reaction Rh(cod)(Cp)* → Rh(cod)* + (Cp)* on Rh(111) precovered with 5.1 O per nm², 1.57 nm² cell, cod: 1,5-cyclooctadiene
functional: RPBE//rev-vdW-DF2
remark: any barrier to entering the layer is left out; the saddle is mainly another motion than the bond's breaking
apparent activation barrier, referenced to the gas-phase reactant: 0.94 eV

dissociation of adsorbed CH₃CH₂OH into adsorbed CH₂CH₂OH and H on Ru(0001) at an EtCp precoverage of 1.9 nm⁻², 1.59 nm² cell
functional: optB88-vdW//rev-vdW-DF2
remark: the same calculation in rev-vdW-DF2 missed its lab check on clean surfaces' barriers; any barrier to entering the layer is left out
apparent activation barrier, referenced to the gas-phase reactant: 0.25 eV

the reaction MoO2Br2* → MoOBr2* + O* on Mo(110) precovered with 5.3 H per nm², 1.12 nm² cell
functional: r2SCAN+rVV10//rev-vdW-DF2
remark: the same calculation in rev-vdW-DF2 missed its lab check on clean surfaces' barriers; the barrier may be too high, as the path starts above the reactants' lowest state
apparent activation barrier, referenced to the gas-phase reactant: -5.24 eV
ΔETS relative to the clean surface (gas-phase reference for both): 0.47 eV